DFT results

LAK on r²SCAN geometries run on amorphous InGaZnO4 of low density (4.75 g/cm³), In atom (neighbours O at 2.04, 2.08, 2.19 and 2.28 Å; nearest metal Ga at 2.83 Å; 1.82 Å from the defect) with the most spin in its sphere at an O vacancy (charge +1; the missing O was bonded to 2 In and 1 Ga; nearest metals In at 1.8 Å, Ga at 2.0 Å, Zn at 3.0 Å, In at 3.1 Å and Ga at 3.4 Å) (remark: a learned potential made the glass; this form is never the stable one in HSE06) finished: s-like net spin within the atom's PAW radius = 0.062 electrons, atomic p spin population (PAW sphere) = 0.081 electrons, local d spin magnetization in the PAW sphere = 0.011 electrons
LAK on r²SCAN geometries run on amorphous indium zinc oxide with an atomic In:Zn ratio of 1:1, In atom (neighbours O at 2.12, 2.13, 2.20 and 2.21 Å; nearest metal Zn at 3.02 Å; 1.86 Å from the defect) with the most spin in its sphere at an O vacancy (charge +1; the missing O was bonded to 2 In and 1 Zn; nearest metals In at 1.9 Å, In at 2.0 Å, Zn at 2.1 Å, Zn at 3.4 Å and Zn at 3.4 Å) (remark: a learned potential made the glass; it may ionize in a larger cell; this form is never the stable one in HSE06) finished: s-like net spin within the atom's PAW radius = 0.107 electrons, atomic p spin population (PAW sphere) = 0.077 electrons, local d spin magnetization in the PAW sphere = 0.000 electrons
r2SCAN run on amorphous Ga-Zn oxide (Ga:Zn = 1:1), Zn atom (neighbours O at 1.95, 2.00, 2.06 and 2.23 Å; nearest metal Zn at 2.73 Å; 1.96 Å from the defect) at an O vacancy (charge +1; the missing O was bonded to 1 Ga and 2 Zn; nearest metals Zn at 1.6 Å, Zn at 2.0 Å, Ga at 2.8 Å, Ga at 3.2 Å and Ga at 3.4 Å) (remark: a learned potential made the glass; this form is never the stable one in HSE06) finished: s-like net spin within the atom's PAW radius = 0.025 electrons, atomic p spin population (PAW sphere) = 0.030 electrons, local d spin magnetization in the PAW sphere = 0.015 electrons
LAK on r²SCAN geometries run on amorphous In-Ga-Zn-O (In:Ga:Zn = 2:1:1), O atom (neighbours Ga at 1.85 Å (which has 4 O), Ga at 1.89 Å (4 O), In at 2.40 Å (6 O); 2.05 Å from the defect) at an O vacancy (charge +1; the missing O was bonded to 1 In, 1 Ga and 1 Zn; nearest metals Zn at 1.7 Å, Ga at 2.0 Å, In at 2.2 Å, Ga at 2.8 Å and Zn at 3.5 Å) (remark: a learned potential made the glass; it may ionize in a larger cell; this form is never the stable one in HSE06) finished: s-like net spin within the atom's PAW radius = 0.005 electrons, atomic p spin population (PAW sphere) = 0.048 electrons
r2SCAN run on amorphous In-Ga-Zn-O (In:Ga:Zn = 3:1:1), O atom (neighbours Ga at 1.83 Å (which has 3 O), Zn at 2.03 Å (5 O), In at 2.20 Å (6 O), In at 2.64 Å (6 O); 2.82 Å from the defect) at an O vacancy (charge +1; the missing O was bonded to 2 In, 1 Ga and 1 Zn; nearest metals Ga at 1.9 Å, In at 2.4 Å, In at 2.5 Å, Zn at 2.5 Å and In at 3.6 Å) (remark: a learned potential made the glass; it may ionize in a larger cell; this form is never the stable one in HSE06) finished: s-like net spin within the atom's PAW radius = 0.005 electrons, atomic p spin population (PAW sphere) = 0.036 electrons
r2SCAN run on amorphous indium gallium oxide with an atomic In:Ga ratio of 1:5, In atom (neighbours O at 2.05, 2.06, 2.11, 2.19 and 2.27 Å; nearest metal Ga at 3.24 Å; 4.85 Å from the defect) at an O vacancy holding two H (charge +1; as H2; the missing O was bonded to 1 In and 2 Ga; nearest metals Ga at 1.9 Å, Ga at 2.2 Å, In at 2.4 Å, Ga at 3.3 Å and Ga at 3.6 Å) (remark: a learned potential made the glass; this form is never the stable one in HSE06) finished: s-like net spin within the atom's PAW radius = 0.006 electrons, atomic p spin population (PAW sphere) = 0.002 electrons, local d spin magnetization in the PAW sphere = 0.000 electrons
LAK on r²SCAN geometries run on amorphous In-Zn oxide (In:Zn = 1:3), O atom (neighbours Zn at 1.94 Å (which has 3 O), Zn at 2.06 Å (4 O), In at 2.11 Å (5 O), In at 2.22 Å (5 O); 2.9 Å from the defect) at an O vacancy (charge +1; the missing O was bonded to 1 In and 3 Zn; nearest metals Zn at 1.9 Å, Zn at 2.0 Å, Zn at 2.4 Å, In at 2.6 Å and Zn at 3.1 Å) (remark: a learned potential made the glass; it may ionize in a larger cell; this form is never the stable one in HSE06) finished: s-like net spin within the atom's PAW radius = 0.005 electrons, atomic p spin population (PAW sphere) = 0.034 electrons
LAK on r²SCAN geometries run on amorphous In-Ga-Zn-O (In:Ga:Zn = 1:1:4), O atom (neighbours Ga at 1.85 Å (which has 3 O), Ga at 1.85 Å (4 O), Zn at 1.99 Å (4 O); 3.13 Å from the defect) at an O vacancy (charge +1; the missing O was bonded to 1 Ga and 2 Zn; nearest metals Ga at 1.8 Å, Zn at 2.0 Å, Zn at 2.3 Å, Zn at 3.1 Å and Zn at 3.1 Å) (remark: a learned potential made the glass; this form is never the stable one in HSE06) finished: s-like net spin within the atom's PAW radius = 0.005 electrons, atomic p spin population (PAW sphere) = 0.053 electrons